First-principles data

We ran band alignment (HSE06, as a correction to r²SCAN+rVV10) on the (201) facet of Sn2SrBr6 (C2/m, #12) and found that its minimum band offset relative to CdTe (HSE06) is 0.45 eV, its E_CBM − E_CBM(CdTe) for the most stable facet in HSE06 is 0.45 eV and its HSE06 hole injection barrier from CdTe at the lowest-energy surface is 1.45 eV.